Computed values

an Al vacancy near the interface of Si3N4 on the polar faces of Al0.25Ga0.75N, 1.4 Å into the Al0.25Ga0.75N from interface 2, the N face, (000-1), of Al0.25Ga0.75N against Si3N4, at a site bonded to 4 N by HISS (remark: one site in one model; a metastable level in HSE06; includes a wider rearrangement of the stack; a broken-symmetry spin state; the same calculation in HSE06 missed its lab check) => thermodynamic charge-state transition energy (+1/0) from the valence band top of Al$_{0.25}$Ga$_{0.75}$N 2.46 eV, thermodynamic charge-state transition energy (0/-1) from the valence band top of Al$_{0.25}$Ga$_{0.75}$N 2.30 eV
H-elimination step cyclo[C(CH$_{2}$O)CHCHCHCH]* → cyclo[C(CHO)CHCHCHCH]* + H* on an Ir(100) slab by RPBE//rev-vdW-DF2 => intrinsic activation energy of the surface step, from the adsorbed reactant 0.68 eV
ZrO$_{2}$($\bar{1}$11) (monoclinic, hydroxylated, 4.5 bridging OH/nm²), band of the bend of OH bonded to Hf and two Zr (the lower in wavenumber of 2 such; one mode per cell) at the reacting site after the step O-HfCl3* + H2O → O-HfCl2(OH)* + HCl (earlier: HfCl4 binds at O-H and loses Cl as HCl), in-plane cell area of 1.3 nm² by DFT (PBEsol) (remark: not checked against measurements; the product may have lower forms) => infrared intensity per cell for polarization perpendicular to the surface 35 km/mol
uncovered (10$\bar{1}$0) surface of hexagonal wurtzite-type ZnO, ordered monolayer of the phosphonic acid C11H25O3P (R-PO(OH)2 → RPO3H* + H*, R = undecyl, H* on a surface anion), 2.98 molecules/nm², 1 per cell by optB88-vdW on rev-vdW-DF2 geometries (remark: not checked against measurements) => average reaction energy per adsorbate (uncoated surface and gas as reference, negative = favourable) -4.45 eV
gas-phase conversion of TaCl$_{3}$I$_{2}$ to TaCl$_{2}$I$_{3}$ via protonolysis by HI with release of HCl by CCSD(T)//ωB97X-D3(BJ) (remark: the same calculation in ωB97M-V missed its lab check on transition metals' reaction enthalpies) => enthalpy of reaction at 298 K 5.8 kJ/mol
initially clean α-Al$_{2}$O$_{3}$(1$\bar{1}$02) slab in which 0.8 oxygen atoms per nm² have each been exchanged for 2 Cl, reaction O(surface) + 2 HCl(g) → 2 Cl(surface) + H2O(g), surface area of 1.22 nm² per cell by RPA@PBEsol//r2SCAN+rVV10 (remark: not checked against measurements) => mean reaction energy between zero coverage and this coverage -0.91 eV
4H-SiC (P63mc), Cl on C's site next to Si on C's site, 4H polytype, charge +2, spin 1/2, on the hexagonal site of C and the quasi-cubic site of C, about Cs symmetry by r2SCAN on HSE06 geometries => integrated spin density summed over all C sites 0.27 electrons, integrated spin density summed over all Cl sites 0.02 electrons, integrated spin density summed over all Si sites 0.71 electrons
(V_N + F) near the interface of polar-oriented GaN with overlying Si$_{3}$N$_{4}$, 5.1 Å deep in a-Si$_{3}$N$_{4}$ on Ga-face GaN (0001), interface 1 by r2SCAN meta-GGA (remark: one site in one model; one charge is only metastable; includes a wider rearrangement of the stack; the same calculation in HSE06 missed its lab check) => thermodynamic charge-state transition energy (+2/0) from the valence band top of GaN 2.51 eV